Zr6FeRu5 (space group Immm) by DFT (r2SCAN) -> worst-axis ρ0λ 27.0 ×10⁻¹⁶ Ω m²